r2SCAN run on ZrSn3O8 (space group I-42m) finished: highest zone-centre vibration of the computed cell = 737.2 cm⁻¹
PBE run on In4Sb3As (space group P-43m) (remark: doubtful) finished: highest zone-centre vibration of the computed cell = 176.8 cm⁻¹
MACE-MPA-0 (machine-learned potential) run on Ag2Cr3Se4S2Te (space group P3) finished: highest zone-centre vibration of the computed cell = 354.4 cm⁻¹
MACE-MPA-0 (machine-learned potential) run on 3C-germanium carbide finished: highest zone-centre vibration of the computed cell = 666.4 cm⁻¹, energy of mixing from C and Ge in the Fd-3m structure = 361.8 meV/atom
rigid-ion Morse (force field) run on Ca2TiSnO6 (space group I4/m) finished: highest zone-centre vibration of the computed cell = 889.0 cm⁻¹
PBE run on NaAu3 (space group Fm-3m) finished: highest zone-centre vibration of the computed cell = 241.9 cm⁻¹
PBEsol run on cubic strontium hafnate (space group Pm-3m) finished: highest zone-centre vibration of the computed cell = 874.4 cm⁻¹
PBEsol run on SnPb5O8 (space group P4_22_12) finished: highest zone-centre vibration of the computed cell = 566.9 cm⁻¹, energy of mixing from Pb3O4 and Sn3O4 in the P42/mbc structure = -101.8 meV/atom
PET-MAD-S 1.6 (machine-learned potential) run on TaNbW2S8 (space group Cmm2) finished: highest zone-centre vibration of the computed cell = 502.2 cm⁻¹
SevenNet-0 (machine-learned potential) run on Pb6Zn2Se3Te5 (space group Amm2) finished: highest zone-centre vibration of the computed cell = 235.1 cm⁻¹
PBE run on germanium(IV) nitride (space group I-43d) finished: highest zone-centre vibration of the computed cell = 810.9 cm⁻¹
PBEsol run on YScNb2O8 (space group P2) finished: highest zone-centre vibration of the computed cell = 798.6 cm⁻¹
r2SCAN run on Sr2ZrTiO6 (space group I4/m) finished: highest zone-centre vibration of the computed cell = 819.5 cm⁻¹
PBEsol run on Zn2SnGeP4 (space group I-4) finished: highest zone-centre vibration of the computed cell = 367.1 cm⁻¹, energy of mixing from ZnSnP2 and ZnGeP2 in the I-42d structure = 6.349 meV/atom
BLYP run on Si2SnGe (space group P-4m2) finished: highest zone-centre vibration of the computed cell = 358.0 cm⁻¹, energy of mixing from SiGe and SiSn in the F-43m structure = 35.55 meV/atom
MACE-MPA-0 (machine-learned potential) run on BaSrMn2O6 (space group P-6m2) (remark: not the ground state) finished: highest zone-centre vibration of the computed cell = 650.0 cm⁻¹